Mg7SCl12 in R-3; r2SCAN; E_f: -2.08 eV per atom
ScFeRbS3 in Cmcm; r2SCAN; E_f: -1.53 eV per atom
InHfCo2 in Fm-3m; r2SCAN; E_f: -0.30 eV per atom
NpNTe in P4/nmm; r²SCAN+rVV10; E_f: -1.34 eV per atom
ZnPd12Fe3 in P4/mmm; r2SCAN; E_f: -0.20 eV per atom
Ga6Fe2Hf3 in Pmmn; r2SCAN; E_f: -0.44 eV per atom
YTlFr2Br6 in Fm-3m; r²SCAN+rVV10; E_f: -1.87 eV per atom
Rb2ZnO2 in Ibam; r2SCAN; E_f: -1.42 eV per atom
In2CdHgI4 in C2/m; r²SCAN+rVV10; E_f: -0.50 eV per atom
Sn3Pd2Mg8 in Cmmm; r2SCAN; E_f: -0.28 eV per atom
YLaGe in I4/mmm; r2SCAN; E_f: -0.77 eV per atom
ThNa2Te3 in C2/m; r²SCAN+rVV10; E_f: -1.35 eV per atom
V6Zn2C in P-62m; r2SCAN; E_f: -0.17 eV per atom
Ni2CoAl in I4/mmm; r2SCAN; E_f: -0.31 eV per atom
MnCu2O4 in Fddd; r²SCAN+U; E_f: -1.10 eV per atom
Np2LiK3Se6 in C2/m; r²SCAN+rVV10; E_f: -1.61 eV per atom
Y3Ag3ZrSe8 in R-3m; r²SCAN+rVV10; E_f: -1.41 eV per atom
GaSiF5 in Immm; r2SCAN; E_f: -2.84 eV per atom
V2Ni3Rh4 in C2/m; r2SCAN; E_f: -0.26 eV per atom
SrCuScSe3 in Pnma; r2SCAN; E_f: -1.69 eV per atom
CaTlSbI6 in P312; r²SCAN+rVV10; E_f: -0.91 eV per atom
Rh2CsO4 in Pmmn; r2SCAN; E_f: -1.18 eV per atom
Cr3V in Immm; r2SCAN; E_f: 0.03 eV per atom
Rh4La5 in Pnma; r2SCAN; E_f: -0.72 eV per atom
CaBaAs2O7 in P-1; r2SCAN; E_f: -2.29 eV per atom
PdPt2Cu in R-3m; r2SCAN; E_f: -0.11 eV per atom
V2Ru in P-3m1; r2SCAN; E_f: -0.37 eV per atom
Ag3Pd6V in P21/m; r2SCAN; E_f: -0.14 eV per atom
Cu2BaSiTe4 in I222; r²SCAN+rVV10; E_f: -0.54 eV per atom
NiCu2P in R3m; r2SCAN; E_f: -0.14 eV per atom
AuBiAgSe3 in P21/m; r²SCAN+rVV10; E_f: -0.17 eV per atom
La3SiO2N3 in Fmm2; r2SCAN; E_f: -2.34 eV per atom